DFT results

compound	case	theory	remark	average phonon-defect scattering rate at 2 THz [ns⁻¹]	average phonon-defect scattering rate at 3 THz [ns⁻¹]	average phonon-defect scattering rate at 4 THz [ns⁻¹]	average phonon-defect scattering rate at 6 THz [ns⁻¹]	average phonon-defect scattering rate at 8 THz [ns⁻¹]	average phonon-defect scattering rate at 12 THz [ns⁻¹]
3C-silicon carbide	Hᵢ, -1 charge state, 1 × 10²⁰ defects per cm³, excluding phonon scattering by free carriers	r2SCAN + T-matrix and Boltzmann transport	this method missed its lab check on dopants that give free carriers; the defect's scattering is probably a little low	0.064	0.36	1.4	25	130	45